First-principles data

| compound | space group | theory | remark | result |
|---|---|---|---|---|
| Y$_2$Be$_2$SiO$_7$ | P-42$_1$m, No. 113 | r2SCAN | signs depend on the cell's orientation | d14 coefficient 6.0 pC/N; d36 coefficient 3.2 pC/N |
| hafnium nickel antimonide Hf$_3$Ni$_4$Sb$_4$ | I-42m, No. 121 | r2SCAN | signs depend on the cell's orientation | d14 coefficient 0.3 pC/N; d36 coefficient 0.8 pC/N |
| Tb3WO6(BO3) | P63 | r2SCAN | signs depend on the cell's orientation | d14 coefficient -3.8 pC/N; d15 coefficient 10.3 pC/N; d31 coefficient 0.6 pC/N; d33 coefficient 1.3 pC/N |
| barium strontium titanium nitride BaSrTi$_2$N$_4$ | P4mm, No. 99 | r2SCAN | signs depend on the cell's orientation | d15 coefficient -9.1 pC/N; d31 coefficient -2.8 pC/N; d33 coefficient 10.0 pC/N |
| CuGaGeS$_4$ | I-4, No. 82 | r2SCAN | signs depend on the cell's orientation | d14 coefficient 2.1 pC/N; d15 coefficient 1.8 pC/N; d31 coefficient 0.2 pC/N; d36 coefficient 2.6 pC/N |
| SrHfSi3O9 | P-6c2 | r2SCAN | signs depend on the cell's orientation | d22 coefficient 0.8 pC/N |
| KDP | Fdd2, No. 43 | r2SCAN | signs depend on the cell's orientation | d15 coefficient -0.1 pC/N; d24 coefficient 0.5 pC/N; d31 coefficient -1.7 pC/N; d32 coefficient -1.6 pC/N; d33 coefficient 2.1 pC/N |
| calcium monophosphide | P-62m, No. 189 | r2SCAN | signs depend on the cell's orientation | d11 coefficient -1.4 pC/N |
| Mg$_2$(PO$_4$)Cl | Pna2$_1$, No. 33 | r2SCAN | signs depend on the cell's orientation | d15 coefficient -5.6 pC/N; d24 coefficient -12.3 pC/N; d31 coefficient -3.6 pC/N; d32 coefficient -4.3 pC/N; d33 coefficient 3.8 pC/N |
| lanthanum magnesium tin sulfide La$_6$MgSn$_2$S$_{14}$ | P3, No. 143 | r2SCAN | signs depend on the cell's orientation | d11 coefficient 0.1 pC/N; d14 coefficient 0.3 pC/N; d15 coefficient 2.8 pC/N; d22 coefficient -0.6 pC/N; d31 coefficient 18.2 pC/N; d33 coefficient -42.9 pC/N |
| InAlSeS$_2$ | Cmc2$_1$, No. 36 | r2SCAN+rVV10 and r2SCAN | signs depend on the cell's orientation | d15 coefficient 4.5 pC/N; d24 coefficient 8.6 pC/N; d31 coefficient 1.0 pC/N; d32 coefficient 2.1 pC/N; d33 coefficient -2.6 pC/N |
| BaAg2GeTeS3 | P1 | r2SCAN+rVV10 and r2SCAN | signs depend on the cell's orientation | d31 coefficient 9.5 pC/N; d32 coefficient -7.1 pC/N; d33 coefficient 10.7 pC/N; d34 coefficient 3.9 pC/N; d35 coefficient -4.4 pC/N; d36 coefficient 20.7 pC/N |
| zirconium vanadium oxide Zr$_{15}$VO$_{32}$ | P1, No. 1 | r2SCAN+U and HSE06 | signs depend on the cell's orientation | d31 coefficient 0.5 pC/N; d32 coefficient 0.0 pC/N; d33 coefficient 0.1 pC/N; d34 coefficient -0.8 pC/N; d35 coefficient -1.7 pC/N; d36 coefficient -0.4 pC/N |
| copper phosphide Cu$_3$P$_{11}$ | Cm, No. 8 | r2SCAN | signs depend on the cell's orientation | d31 coefficient -1.3 pC/N; d32 coefficient 0.1 pC/N; d33 coefficient 2.2 pC/N; d35 coefficient -0.6 pC/N |
| CaAg$_2$SiS$_4$ | I222, No. 23 | r2SCAN | signs depend on the cell's orientation | d14 coefficient 45.8 pC/N; d25 coefficient 27.5 pC/N; d36 coefficient 41.2 pC/N |
| sodium zinc orthosilicate | Pc, No. 7 | r2SCAN | signs depend on the cell's orientation | d31 coefficient 0.4 pC/N; d32 coefficient -0.4 pC/N; d33 coefficient 0.1 pC/N; d35 coefficient 6.7 pC/N |
| LaMgMnSnO6 | Pc | r2SCAN+U and HSE06 | signs depend on the cell's orientation | d31 coefficient 1.3 pC/N; d32 coefficient -1.8 pC/N; d33 coefficient -2.7 pC/N; d35 coefficient -12.8 pC/N |
| magnesium dititanate | P2$_1$, No. 4 | r2SCAN | signs depend on the cell's orientation | d34 coefficient -0.4 pC/N; d36 coefficient 1.1 pC/N |
| barium titanium oxide Ba$_4$Ti$_3$O$_{10}$ | Fmm2, No. 42 | r2SCAN | signs depend on the cell's orientation | d15 coefficient -151 pC/N; d24 coefficient -4.4 pC/N; d31 coefficient -14.1 pC/N; d32 coefficient 11.7 pC/N; d33 coefficient -23.2 pC/N |
| HoHSe | P-6m2 | r2SCAN | signs depend on the cell's orientation | d22 coefficient 2.4 pC/N |
| Ca4Sb2S | I-42d | r2SCAN+rVV10 and r2SCAN | signs depend on the cell's orientation | d14 coefficient 16.3 pC/N; d36 coefficient 57.8 pC/N |
| wurtzite lanthanum nitride | - | r2SCAN | signs depend on the cell's orientation | d15 coefficient -3.0 pC/N; d31 coefficient -29.4 pC/N; d33 coefficient 82.8 pC/N |
| CdSnAsP | I212121 | r2SCAN+rVV10 and r2SCAN | signs depend on the cell's orientation | d14 coefficient -2.0 pC/N; d25 coefficient -2.1 pC/N; d36 coefficient 0.0 pC/N |
| magnesium indium tantalum oxide Mg$_2$InTaO$_6$ | R3, No. 146 | r2SCAN | signs depend on the cell's orientation | d11 coefficient -1.7 pC/N; d14 coefficient 2.8 pC/N; d15 coefficient 7.8 pC/N; d22 coefficient 2.4 pC/N; d31 coefficient -0.5 pC/N; d33 coefficient -0.5 pC/N |
| orthorhombic lithium hexafluoroferrate(III) | - | r2SCAN+U and HSE06 | signs depend on the cell's orientation | d15 coefficient 0.8 pC/N; d24 coefficient -4.6 pC/N; d31 coefficient -0.5 pC/N; d32 coefficient -0.9 pC/N; d33 coefficient 0.2 pC/N |
| silicon monotelluride | Cmc2$_1$, No. 36 | r2SCAN+rVV10 and r2SCAN | signs depend on the cell's orientation | d15 coefficient -21.8 pC/N; d24 coefficient 13.3 pC/N; d31 coefficient 2.0 pC/N; d32 coefficient -7.6 pC/N; d33 coefficient -3.5 pC/N |
| PbReO$_4$Cl | Pmn2$_1$, No. 31 | r2SCAN | signs depend on the cell's orientation | d15 coefficient 49.9 pC/N; d24 coefficient 18.5 pC/N; d31 coefficient 4.9 pC/N; d32 coefficient -4.3 pC/N; d33 coefficient 60.4 pC/N |
| Mg$_2$TeSe | Cm, No. 8 | r2SCAN+rVV10 and r2SCAN | signs depend on the cell's orientation | d31 coefficient 2.1 pC/N; d32 coefficient -4.1 pC/N; d33 coefficient 2.1 pC/N; d35 coefficient -5.5 pC/N |
| Zn$_2$VO$_3$(PO$_4$) | Cm, No. 8 | r2SCAN | signs depend on the cell's orientation | d11 coefficient 39.9 pC/N; d12 coefficient -8.8 pC/N; d13 coefficient -12.6 pC/N; d15 coefficient -44.5 pC/N; d24 coefficient 9.8 pC/N; d26 coefficient 30.6 pC/N |